| crystal | space group | case | functional | remark | result | experimental value |
|---|---|---|---|---|---|---|
| Al4P3As | R3m | (11-20) surface, 9.8 Å film | PBE+D3(BJ) | - | valence band maximum below the vacuum level 5.56 eV | - |
| monoclinic ordered In0.4Ga0.6As | Cm | - | GGA-PBEsol | - | ΘD (elastic) 286.7 K | - |
| La9Pd4Pt2 | P1 | - | SevenNet-l3i5 (machine-learned potential) | - | shear sound speed (polycrystalline) 0.788 km/s; ΘD (elastic) 87.67 K | - |
| hexagonal ZnTe | P63mc | (10-10) surface plane, thickness t = 7.5 Å | PBE0@PBE | - | valence band maximum below the vacuum level 6.18 eV | ZnTe (F-43m): ionisation energy 5.79 eV |
| PtPdGeSi | Pmc21 | (010) surface, 6.1 Å film | revPBE | - | electron work function 4.00 eV | - |
| orthorhombic NiGe | - | (001) surface plane, thickness t = 5.8 Å | GGA-PBEsol | - | average DOS within approximately ±0.2 eV of the Fermi level 0.569 states/eV per atom | - |
| tetragonal Cu3Ba2LuO6 | P4/mmm | (101) surface plane, thickness t = 10.9 Å | GGA-PBEsol | - | average DOS within approximately ±0.2 eV of the Fermi level 0.367 states/eV per atom | - |
| tetragonal ThCl4 | I41/amd | - | HSE03 | - | calculated band gap Eg 5.09 eV | - |
| orthorhombic GaIn2N3 | Cmc21 | (100) surface plane, thickness t = 15.6 Å | GGA-PBEsol | - | calculated smallest direct gap 0.430 eV | - |
| tetragonal ordered Ge0.5Si2.5N4 | I-4 | neutral silicon vacancy (site 1 of 2), 28 atoms/cell | GGA-PBE | - | average outward displacement of the defect's nearest neighbors 0.121 Å; maximum host-atom displacement 0.197 Å | - |
| monoclinic ordered HfS0.75Se1.25 | Cm | - | PBE+D3(BJ) | doubtful | conduction-band effective mass 0.45 m₀ | - |
| PbSiCTe | - | two-dimensional (2D) nanosheet | GGA-PBEsol | doubtful | valence band maximum below the vacuum level 4.32 eV | - |
| rhombohedral Sb2SeTe2 | R3m | two-dimensional (2D) nanosheet, 1 ML | r²SCAN+D3(BJ) | doubtful | valence band maximum below the vacuum level 5.02 eV | - |
| cubic FeTlCs2F6 | Fm-3m | (110) surface plane, thickness t = 13.3 Å | GGA-PBE | - | γ_surf 0.18 J/m² | - |
| monoclinic ordered W0.5Mo0.5S1.25Se0.75 | Cm | indium on the molybdenum site (next to 5 S and 1 Se), 1 out of 4 | GGA-PBE | doubtful: it includes the strain energy of another functional's geometry | ΔE_sub 4.95 eV | - |
| 2H-WSe2 | - | neutral native selenium interstitial, +2.4% biaxial strain in the (0001) plane, 24-atom supercell | PBE+D3(BJ) | - | maximum host-atom displacement 0.309 Å | - |